- GaP, Si$_{\mathrm{Ga}}$-V$_{\mathrm{Ga}}$ pair, charge 0, spin 1, about Cs symmetry, nucleus: P with 3 Ga at 2.35 Å, with the most spin, mean of 2 alike: DD-PBE0 on HSE06 geometries N↑ − N↓ in the atom's Voronoi cell 0.546 electrons